First-principles data

crystal  case  theory  remark  result
first transition state in the aqueous cleavage of the Si-C bond of Si(OSiH3)3-CH3 (a cluster model of a low-k organosilicate) by two HF  3 further explicit waters, etchant at 1 mol/L, its parts already together, associative path; at this point: Si-F forms and H transfer  B3LYP-D4/C-PCM  -  distance between the central Si and the leaving C 1.854 Å; abs(ν_imag) 134 cm⁻¹; forming Si–F bond distance 2.097 Å; bond angle between the attacking and departing groups 85 deg
NH2- and NH-covered beta-phase Si3N4(0001) (6.0 and 6.0 per nm², respectively)  N atom (in C8H24N4Ta; bonded to 2 C and Ta; accepting an H bond from N; one of 4 alike) of the adsorbed product of the step N-H* + Ta(NMe2)5 → N-Ta(NMe2)4* + HNMe2, coverage 0.67 per nm²  HSE06 ΔSCF on r2SCAN+rVV10 geometries  not checked against measurements; the product may have lower forms  core-level N 1s binding-energy shift (relative to N bonded to 2 C and Ta in gaseous Ta(NMe2)5, the mean over its unlike such atoms) -1.23 eV
the gas-phase dissociative electron attachment e⁻ + AlH2(NHMe) → AlH2 + NHMe⁻  -  ωB97M-V//ωB97X-D3(BJ)  not checked against measurements  thermochemical reaction threshold ΔE(0 K) 4.00 eV
SO2 adsorbed on H-terminated Si(100)-(2×1) with one H per dimer atom  coverage 0.85 per nm², intact  HSE06-D3//r2SCAN+rVV10  not checked against measurements; at best metastable, as a reacted form is lower in r2SCAN+rVV10  adsorption energy, negative when adsorption is favourable -0.29 eV